Computed values

[HSE12] Ir2Rh4Al3Ga3 (Pmmm), +0.8% uniaxial strain along [100]: calculated bandgap energy = 0.00 eV
[SCAN] KRuO3 (No. 148): D(E) averaged from about 0.2 eV below to about 0.2 eV above EF = 0.483 states/eV per atom